(1 0 0)-oriented Na₂MnGeS₄ surface (space group I4̄) by r2SCAN -> E_surf 0.47 J/m²